Simulation summary

tetragonal MgCoNi2C [P4/mmm] by SevenNet-0 (machine-learned potential) (remark: without LO-TO splitting) → highest Γ-point phonon frequency 462 1/cm
ThSbTe [P4/nmm] by SevenNet-0 (machine-learned potential) → formation energy from the elements -1.07 eV atom⁻¹
rhombohedral In4TeSe2S [R3m] by DFT-r2SCAN → calculated Eg 0.62 eV
face-centered cubic Lu by DFT-PBEsol → bulk modulus B0 47 GPa; vs experiment: Lu (hcp, P63/mmc): bulk modulus = 47.6 GPa (300 K)
monoclinic Pt6CoNiSi8 [Cm], +2% (001) biaxial strain by DFT-PBE → N(E) within ~0.4 eV of EF 0.297 states/eV per atom, elastic strain energy 10.20 meV atom⁻¹, avg. in-plane stress (+ = tension) 5.396 GPa
Al2SeS, sheet, +1.5% biaxial strain in its plane by DFT-HSE06 → VBM depth below vacuum 6.55 eV
Nb2CAs MAX phase, -2.4% (0001) biaxial strain by PET-OMat-S (machine-learned potential) → average volume per atom 14.2 Å3/atom
WMo3Te8 [Imm2] by PET-OMAD-S (machine-learned potential) (remark: doubtful: it includes the strain energy of another functional's geometry) → formation energy from the elements -0.20 eV atom⁻¹
rhombohedral KCrSe2 [R-3m], +1.5% (0001) biaxial strain by DFT-PBE → average volume per atom 24.4 Å3/atom
Mg2ZrO4 [Imma], +3% uniaxial strain along [010] by DFT-PBEsol → elastic strain energy 7.672 meV atom⁻¹, uniaxial stress (+ tensile, − compressive) 7.032 GPa
triclinic Sc2GaAl3N6 [P-1] by LAK (remark: doubtful: it includes the strain energy of another functional's geometry) → formation energy from the elements -1.28 eV atom⁻¹
monoclinic SnGe2O6 [C2/c], +1% (001) biaxial strain by DFT (LDA) → calculated Eg 2.10 eV
monoclinic InAlO3 [C2/m] by MACE-MPA-0 (machine-learned potential) → softest optical mode frequency at q = 0 (negative if unstable) -30.35 1/cm
trigonal Tl8TeS3Se4 [P3m1] by PBE+D3(BJ) → average volume per atom 30.9 Å3/atom
trigonal Na2AgI3 [P-3m1] by DFT-PBEsol → a-axis length 4.423 angstrom, cell parameter along the c axis 10.84 angstrom, density 4.833 g/cm3, nearest-neighbor distance averaged over all atoms 3.098 angstrom, minimum distance from I to its nearest neighbors 3.022 angstrom, first-shell I bond distance (max.) 3.194 angstrom
trigonal InAlB2N4 [P3m1], lattice parameters set to GaAlB2N4 values by DFT-PBEsol → nearest-neighbor distance averaged over all atoms 1.644 angstrom, In-site bond length averaged over the 4 nearest neighbours 1.988 angstrom
trigonal ScBN2 [P3m1] by DFT-HSE06 → calculated Eg 3.16 eV
tetragonal Bi2S2Te [I4_1md] by WC → calculated Eg 1.28 eV
rhombohedral TiBiMn2O6 [R3] by DFT-PBEsol → N(E) within ~0.2 eV of EF 0.416 states/eV per atom, spin polarization near EF -99.99 %, maximum atom-resolved spin moment 4.182 Bohr magnetons
tetragonal BaFe2As2, [001] axis strained uniaxially by -1.6% by PET-OMat-S (machine-learned potential) → elastic strain energy 0.817 meV atom⁻¹, uniaxial stress (+ tensile, − compressive) -0.905 GPa
hexagonal MgCo6P4 [P-6m2] by SCAN → N(E) within ~0.4 eV of EF 0.540 states/eV per atom
hexagonal close-packed Al by DFT-PBE (remark: without LO-TO splitting) → highest Γ-point phonon frequency 297 1/cm
rhombohedral ScAl3O6 [R3], -1.5% (0001) biaxial strain by DFT (LDA) → calculated Eg 5.20 eV
epsilon-Fe3N, +1% (11-20) biaxial strain by DFT-PBEsol → a-axis length 4.602 angstrom, cell parameter along the c axis 4.306 angstrom, density 7.708 g/cm3, nearest-neighbor distance averaged over all atoms 1.877 angstrom, minimum distance from Fe to its nearest neighbors 1.874 angstrom, first-shell Fe bond distance (max.) 1.887 angstrom; vs experiment: unstrained Fe3N (P6322): density = 7.36 g/cm³; unstrained Fe3N (siderazot, P6322): a = 4.698, c = 4.379 Å
A-type Y2O3 [P-3m1] by DFT-PBE → static εr 21.9; vs experiment: Y2O3 (Ia-3): static permittivity = 15 (approximate value)
Ba2SrHf3O9 [P4/mmm], on the lattice of Ba2CaHf3O9 by PBE0@PBE → calculated Eg^dir 6.337 eV
monoclinic Na2H2PCl [Pm] by DFT-PBE → average volume per atom 18.7 Å3/atom
trigonal Hf3Nb3C4 [P3m1], under 2.5 GPa by DFT-PBE → calculated Eg 0.00 eV
CoAsO3 [R3c], +2% biaxial strain in the (0001) plane by DFT-PBEsol (remark: doubtful: the gap is so narrow that the bands may be crossed or inverted) → calculated Eg^dir 0.377 eV
monoclinic In2AlGaO6 [Cm] by PBE+D3 → calculated Eg 1.84 eV
cubic PtAg3 [Pm-3m] by DFT-PBE → N(E) within ~0.2 eV of EF 0.329 states/eV per atom, ⟨vF⟩ 8.660 10⁵ m/s
Zr2Nb6C3N5 [P3m1], +1.5% biaxial strain in the (0001) plane by PET-MAD-S 1.6 (machine-learned potential) → elastic strain energy 6.551 meV atom⁻¹, avg. in-plane stress (+ = tension) 5.891 GPa